[r2SCAN+rVV10] cubic Li3TaS4 [P-43m, no. 215]: highest Γ-point phonon frequency without LO–TO splitting = 466 cm^-1, frequency of the most intense Raman mode in the 120–400 cm⁻¹ range = 207 cm^-1, dS/dΩ of the strongest Raman line within 120–400 cm⁻¹ = 305.7 10⁻⁹ per cm and steradian, total Raman dS/dΩ (non-LO modes, 120–400 cm⁻¹) = 358.9 10⁻⁹ per cm and steradian, fraction of the full spectrum's integrated Raman intensity due to the strongest line from 120 to 400 cm⁻¹ = 53 %